Simulation summary

Task: estimate the transition-state theory on r2SCAN+rVV10 result for tetrakis(dimethylamido)hafnium adsorbed on a full inhibitor layer of 3-hexyne (bound by hexyne → C6H9* + ½ H2; 3.3 per nm²), less one molecule per cell, on pristine Mo(110) (1.54 nm² periodic slab, gas held at 10 Pa) (remark: not checked against measurements; with estimated vibrations).
Answer: common logarithm of the fraction of sites occupied by the intact molecule at equilibrium at 250 °C, disregarding reactions -7.6

Q: What does HISS give for O interstitial in amorphous In-Ga-Zn-O (In:Ga:Zn = 2:1:3) (at a site where it rests at charge 0 as a peroxide ion, with O bonded to Zn at 1.95 Å, Zn at 1.97 Å, Zn at 2.43 Å, and O bonded to Zn at 1.95 Å, In at 2.22 Å, Fermi level at the conduction band minimum, against ½O2) (remark: a learned potential made the glass; not checked against measurements, and a related check on crystals missed; one site in one model)?
A: The E_f (q = 0) is 0.68 eV and the E_f (q = -2) is -1.24 eV.

Q: What does ωB97M-V without VV10//ωB97X-D3(BJ) give for gaseous ReI4 (name: rhenium tetraiodide)?
A: The dipole moment is 0.00 D.

Task: estimate the r2SCAN with HSE06 band edges result for a hafnium atom occupying a germanium lattice site in zinc blende Ge₀.₅Si₀.₅ (best-case growth conditions for incorporation, μ_Hf = -1.72 eV and μ_Ge = 0 eV with the elemental standard states as zero) (remark: not checked against measurements).
Answer: defect formation energy ΔH_D,q (q = 0, E_F = E_V) 4.20 eV, defect formation energy ΔH_D,q (q = -1, E_F = E_V) 5.60 eV, defect formation energy ΔH_D,q (q = -2, E_F = E_V) 6.93 eV and defect formation energy at mid-gap 4.20 eV

Task: estimate the harmonic transition-state theory on rev-vdW-DF2 result for the reaction SiF* + H* → HF* + Si* on Si-terminated tetragonal WSi2(112) (remark: this method missed its lab check on barriers; the surface itself rearranges).
Answer: lg(k_f/s⁻¹) at 200 °C, site-normalised, unit coverages -6.9, lg(k_f/s⁻¹) at 300 °C, site-normalised, unit coverages -3.4 and lg(k_f/s⁻¹) at 400 °C, site-normalised, unit coverages -0.9

Q: What does rev-vdW-DF2 give for a single B-for-Al substitution in the surface plane of RhAl(110) with mixed Al/Rh termination (remark: this method missed its lab check on pure metals)?
A: The B-on-Al defect formation energy E_f (chemical potentials: gas-phase BH₃ − 3/2 H₂ for B, elemental solid for Al) is 1.57 eV and the E_seg (vs. equivalent site 4.3 Å deep, negative when this site is preferred) is -0.16 eV.

Task: estimate the harmonic transition-state theory on optB88-vdW//rev-vdW-DF2 result for the surface reaction H₂O(ads) + I(ads) → HI(ads) + OH(ads) on Rh(111) (remark: the same calculation in rev-vdW-DF2 missed its lab check on barriers).
Answer: lg(k_f/s⁻¹) at 200 °C, site-normalised, unit coverages -7.7, lg(k_f/s⁻¹) at 300 °C, site-normalised, unit coverages -4.3, lg(k_f/s⁻¹) at 400 °C, site-normalised, unit coverages -2.0 and log10 k_b (s⁻¹ per site, unit coverages) at 300 °C 11.6

Task: estimate the HSE06 result for vacancy-compensated Pb-doped ZrO₂ (monoclinic, P21/c) with 3.12% Pb on cation sites and 1.56% vacancies on O sites (no applied stress, one SQS realization with cell contents Zr₃₁PbO₆₃).
Answer: ⟨ε^S⟩, static relative permittivity 19.9, lowest eigenvalue of the clamped static dielectric tensor 16.9, middle principal static relative permittivity at fixed strain 20.9 and highest principal static k value at fixed strain 21.9

Task: estimate the r2SCAN ΔSCF on r2SCAN+rVV10 geometries result for a surface Hf atom (bonded to 6 O, and to I of the adsorbate; 1.5 Å below the adsorbate-free surface's top heavy atom) beside the adsorbed product of the step O-HfI3* + H2O → O-HfI2(OH)* + HI (earlier: HfI4 binds at O-H and loses I as HI) on (-111)-oriented monoclinic HfO₂ after surface hydroxylation (2.3 × 10¹⁴ terminal and 2.3 × 10¹⁴ bridging OH groups/cm²) (adsorption density 0.76 nm⁻²) (remark: its lab check passed, but had no case like this; its calibration, in a metal, may not carry over; the product may have lower forms; less sure for a transition metal in a compound).
Answer: Hf 4f7/2 binding energy (referenced to the vacuum level of the adsorbate-free surface, calibrated to one measured line) 21.60 eV

Task: estimate the rev-vdW-DF2 result for the band of the O-H stretch of OH bonded to Mo and Zn (one mode per cell) at the reacting site after the step O-H* + MoO2Cl2 → O-MoO2Cl* + HCl on ZnO(0001) (wurtzite, hydroxylated, bridging OH 5.6/nm²) (cell area 1.1 nm²) (remark: not checked against measurements; the slab has an unscreened polarization field; the product may have lower forms).
Answer: integrated IR absorption intensity per cell, polarised along the surface normal 0.2 km/mol

Task: estimate the HSE06 result for a vacancy–vacancy defect pair (v_In–v_P) in cubic indium phosphide (F-43m, no. 216) (charge +1, spin 1/2, about Cs symmetry, nucleus: In with 4 P at 2.52 to 2.62 Å, 6.36 Å from the atom with the most spin, mean of 2 alike) (remark: the isotropic part lacks core polarization).
Answer: isotropic part of the ¹¹⁵In hyperfine interaction 35.1 MHz and b(¹¹⁵In) (A∥ = a + 2b) 3.98 MHz

Task: estimate the r2SCAN result for monoclinic (P21/c) HfO2 with uncompensated vacancies on 3.12% of the O sites (clamped to the polar phase's (111) plane at +2% biaxial strain, in its own lowest orientation, Hf32O62 cell) (remark: not checked against measurements).
Answer: ⟨ε^S⟩, static relative permittivity 19.0, static relative permittivity perpendicular to the film plane, strain held fixed, long axis inclined about 55° and twofold axis about 55° to the normal, the normal within the obtuse monoclinic angle 19.7, ε_∞ (mean) 5.13, lowest eigenvalue of the clamped static dielectric tensor 15.7, middle principal static relative permittivity at fixed strain 20.4 and highest principal static k value at fixed strain 20.8